C (space group Fd-3m), B on C's site next to interstitial C, charge 0, spin 1/2, about Cs symmetry, nucleus: C with 4 C at 1.49 to 1.55 Å, 3.41 Å from the atom with the most spin, mean of 2 alike by DD-PBE0 on HSE06 geometries -> isotropic ¹³C hyperfine coupling constant 14.0 MHz, axial component b of the carbon-13 hyperfine tensor (A∥ = a + 2b) 1.61 MHz, Voronoi atomic spin population ρ 0.012 electrons
4H-silicon carbide, (Cl<sub>C</sub> + Mg<sub>Si</sub>) complex, 4H polytype, charge 0, spin 1/2, on the hexagonal site of C and the quasi-cubic site of Si, about C1 symmetry, nucleus: C with 4 Si at 1.85 to 1.90 Å, 4.36 Å from the atom with the most spin by r²SCAN on HSE06 geometries (remark: in a test radical the isotropic part was over 25% off the all-electron value) -> isotropic ¹³C hyperfine coupling constant 27.4 MHz, axial component b of the carbon-13 hyperfine tensor (A∥ = a + 2b) 1.05 MHz